{"formula": "K2 N4 O3", "sg": "Pmc2₁, #26", "xc": "r2SCAN+rVV10", "compression modulus [GPa]": 28}
{"formula": "Cr1 Fe2 O8 Ti2", "sg": "Pc, #7", "xc": "r2SCAN+U with the gap of HSE06, with independent particles", "optical constant k of the film at 193 nm": 1.33, "index of refraction of the film at 193 nm": 2.17}